Calculated properties

Task: estimate the HSE06 result for a sheet of GaB3N2P2 (-2% uniaxial strain in its plane, at right angles to a shortest lattice vector) (remark: doubtful: the cell may not be fully relaxed).
Answer: conduction band minimum below the vacuum level 3.25 eV

Q: What does HISS give for a 2D sheet of Mo<sub>2</sub>WS<sub>6</sub>?
A: The conduction band minimum below the vacuum level is 4.33 eV.

Q: What does HSE06@PBE give for a 2D sheet of aluminum monoselenide (+2% biaxial strain in its plane)?
A: The conduction band minimum below the vacuum level is 3.59 eV.

Task: estimate the MS2 result for a 2D sheet of Ti<sub>2</sub>ZrHfSe<sub>8</sub>.
Answer: conduction band minimum below the vacuum level 5.33 eV

Task: estimate the PBEsol result for a sheet of WS2 (+0.5% biaxial strain in its plane).
Answer: conduction band minimum below the vacuum level 3.90 eV

Task: estimate the HSE12s result for a sheet of Sn2SeTe (+1% biaxial strain in its plane).
Answer: conduction band minimum below the vacuum level 3.32 eV

Q: What does LDA give for a 2D sheet of Ge<sub>2</sub>Bi<sub>2</sub>Se<sub>5</sub>?
A: The conduction band minimum below the vacuum level is 5.08 eV.

Task: estimate the r²SCAN result for a sheet of WMoO6 (remark: doubtful).
Answer: conduction band minimum below the vacuum level 7.58 eV